Simulation summary

[DFT (LDA)] ordered KMg0.5Zn0.5F3 in Fm-3m: ΔH_mix relative to KMgF3 (Pm-3m) and KZnF3 (Pm-3m) = 6.704 meV per atom